Computed values

* cubic Ba3P2(1 1 0) surface (Ia-3), Ba2P termination above Ba, from the bulk band edges: r2SCAN+rVV10 EA 1.9 eV
* tetragonal Ag3InGa2Se6(1 0 3) surface (I-4), 3 Se termination above In2Ga, from the bulk band edges: r2SCAN+rVV10 EA 5.0 eV